Simulation summary

Compound, Case, Functional, Remark, Shortest bond length In-O [Å], Longest bond length In-O [Å], Bond length In-Cl (to the adsorbate) [Å]
clean amorphous InGaZnO₄, "surface In atom (bonded to 4 O, and to Cl of the adsorbate; 1.2 Å below the adsorbate-free surface's top heavy atom) beside intact adsorbed HfCl4, surface coverage 0.86 nm⁻²", r²SCAN+rVV10, "one small patch, and a learned potential made the glass", 1.97, 2.32, 2.58